DFT results

[r2SCAN meta-GGA] Fe3NbTi2C (space group I41/amd, tetragonal): density ρ = 6.72 g/cc, E_compound − E_competing phases = 43 meV/atom, energy of cohesion = 5.71 eV atom⁻¹, density of states at the Fermi level = 0.59 per eV per atom
[r2SCAN+rVV10] SbPO4 (space group P21/m, monoclinic): density ρ = 4.46 g/cc, E_compound − E_competing phases = -73 meV/atom, energy of cohesion = 5.02 eV atom⁻¹ [lab value: density 4.45 g/cm³ (X-ray density)]
[r2SCAN meta-GGA] Cd2BaP2 (space group P63/mmc, hexagonal): density ρ = 5.47 g/cc, E_compound − E_competing phases = 17 meV/atom, energy of cohesion = 2.93 eV atom⁻¹
[r2SCAN meta-GGA] CoRh2Ir2 (space group P4/nmm): density ρ = 16.04 g/cc, E_compound − E_competing phases = 42 meV/atom, energy of cohesion = 5.95 eV atom⁻¹, density of states at the Fermi level = 0.98 per eV per atom